DFT results

When Li2CrTi9N12 (Cmmm) is calculated with r²SCAN, the largest atom-resolved magnetic moment is 2.18 Bohr magnetons, the magnetisation μ_0M is 0.00 T, the magnitude of the spin polarisation P at the Fermi energy is 0.00 % and the min(E_non-FM) − E_FM is -27 meV per magnetic atom.

When YGaH (Cmcm) is calculated with r²SCAN, the E_form is -0.75 eV/atom.